Task: estimate the r²SCAN+U result for Ga₂Mn₃Si₃O₁₂ garnet.
Answer: bulk modulus 172 GPa

Task: estimate the r²SCAN+D4 result for stibnite-type BiSbSe₃.
Answer: bulk modulus 27 GPa

Q: What does DFT-r2SCAN give for FeW₁₅B₁₆ [C2]?
A: The bulk modulus is 350 GPa.

Q: What does DFT-r2SCAN give for AgYTe₂ [P4̄2₁m]?
A: The bulk modulus is 45 GPa.

Task: estimate the DFT-r2SCAN result for Zn₃Cu₂Ca₃ [Cmcm].
Answer: bulk modulus 49 GPa

Task: estimate the DFT-r2SCAN result for Ba3In2O5F2 [I4/mmm].
Answer: bulk modulus 97 GPa

Q: What does DFT-r2SCAN give for TaVNi [Amm2]?
A: The bulk modulus is 223 GPa.

Task: estimate the DFT-r2SCAN result for marcasite-type RuTe₂.
Answer: bulk modulus 115 GPa